rev-vdW-DF2 run on Al(CH3CH(CH2)CH3)2(hfac) adsorbed on Al/Cu-terminated η2-CuAl(001) (axes b < c < a), hfac: hexafluoroacetylacetonate (remark: this method missed its lab check on binding energies) finished: ΔG_ads (harmonic approximation, 200 °C, 10 Pa) = -1.42 eV, ΔG_ads (harmonic approximation, 300 °C, 10 Pa) = -1.08 eV, ΔG_ads (harmonic approximation, 400 °C, 10 Pa) = -0.75 eV
r²SCAN+rVV10//rev-vdW-DF2 run on CH3CH(CH3)NCHCHNC(CH2)CH3 on the Al-terminated (100) surface of NiAl (remark: the same calculation in rev-vdW-DF2 missed its lab check on binding energies) finished: ΔG_ads (harmonic approximation, 200 °C, 10 Pa) = -3.73 eV, ΔG_ads (harmonic approximation, 300 °C, 10 Pa) = -3.38 eV, ΔG_ads (harmonic approximation, 400 °C, 10 Pa) = -3.03 eV
rev-vdW-DF2 run on Al(N(CH3)2)Cl2 adsorbed on Al/Cu-terminated θ-CuAl2(101) (remark: this method missed its lab check on binding energies) finished: ΔG_ads (harmonic approximation, 200 °C, 10 Pa) = -0.74 eV, ΔG_ads (harmonic approximation, 300 °C, 10 Pa) = -0.46 eV, ΔG_ads (harmonic approximation, 400 °C, 10 Pa) = -0.19 eV